Computed values

| Formula | Case | Theory | Remark | Result |
|---|---|---|---|---|
| amorphous Ga-Zn oxide (Ga:Zn = 5:1) | O atom (bonded to 1 Ga and 2 Zn; to 1 Ga and 3 Zn without the defect; 1.74 Å from the defect) at an O vacancy holding two H (charge +2; as one H on metal and a hydroxyl; the missing O was bonded to 2 Ga and 2 Zn; nearest metals Ga at 1.8 Å, Zn at 2.2 Å, Ga at 2.3 Å, Zn at 2.5 Å and Ga at 3.2 Å) | LAK on r2SCAN geometries | such values missed their lab check; a learned potential made the glass; the sign means little, as η is near 1 | quadrupole coupling C_Q of ¹⁷O -2.71 MHz |
| amorphous InGaZnO4 | O atom (bonded to 2 In and 1 Ga; 3.83 Å from the defect) at an O vacancy (charge +2; the missing O was bonded to 2 In and 1 Zn; nearest metals In at 1.9 Å, In at 2.3 Å, Zn at 2.4 Å, Ga at 3.4 Å and Ga at 3.5 Å) | r2SCAN meta-GGA | such values missed their lab check; a learned potential made the glass; includes a lasting rearrangement of the glass | quadrupole coupling C_Q of ¹⁷O 3.62 MHz; field-gradient asymmetry η 0.61 |
| amorphous In-Ga-Zn oxide (In:Ga:Zn = 4:2:3) | O atom (bonded to 1 In, 1 Ga and 2 Zn; 3.93 Å from the defect) at an O vacancy (charge +2; the missing O was bonded to 2 In, 1 Ga and 1 Zn; nearest metals Ga at 2.1 Å, In at 2.4 Å, In at 2.5 Å, Zn at 2.7 Å and In at 3.0 Å) | LAK on r2SCAN geometries | such values missed their lab check; a learned potential made the glass | quadrupole coupling C_Q of ¹⁷O 1.27 MHz |
| amorphous Ga-Zn oxide (Ga:Zn = 1:2) | O atom (bonded to 1 Ga and 2 Zn; to 2 Ga and 2 Zn without the defect; 2.70 Å from the defect) at an O vacancy holding two H (charge 0; as two H on metals; the missing O was bonded to 2 Ga and 1 Zn; nearest metals Ga at 1.8 Å, Zn at 2.0 Å, Zn at 2.5 Å, Zn at 2.6 Å and Zn at 3.5 Å) | HSE06 on r2SCAN geometries | such values missed their lab check; a learned potential made the glass; includes a lasting rearrangement of the glass; the sign means little, as η is near 1 | quadrupole coupling C_Q of ¹⁷O 4.45 MHz |